First-principles data

When H at an interstitial site in amorphous In-Si-Zn oxide (In:Si:Zn = 3:1:2 at. ratio) (mean over samples) is calculated with DFT-HSE06 (remark: a learned potential made the glass; the activation energy is too high, to judge by measurements on In-Ga-Zn oxides), the long-range migration barrier from the deepest site (charge +1) is 1.23 eV. We ran HISS on oxygen vacancy (V_O) in amorphous InGaZnO₄ quenched at 3 K/ps (simulation cell of 168 atoms, sample ID 1) (remark: a learned potential made the glass; not checked against measurements) and found that its long-range migration barrier from the deepest site (charge +2) is 1.64 eV.